DFT results

compound	space group	method	remark	result
NaLaO2 (sodium lanthanum oxide)	I41/amd, no. 141	r2SCAN	without LO-TO splitting	highest optical phonon frequency at Γ 373 1/cm
Li2Cd3SiAs4	C2, no. 5	r2SCAN	-	magnetization M 0.0 μB/atom